Task: estimate the r2SCAN+rVV10 result for Li₂Sr₂AlN₃ (#156).
Answer: E_form -0.80 eV atom⁻¹

Q: What does r²SCAN give for ScGa2 (P6/mmm)?
A: The E_form is -0.61 eV atom⁻¹.

Q: What does r²SCAN give for CsRb2NaW2O8 (P-3m1)?
A: The E_form is -2.37 eV atom⁻¹.

Task: estimate the GGA-PBE result for CrV₂N₃ (#166) (NM calculation).
Answer: E_form -0.91 eV atom⁻¹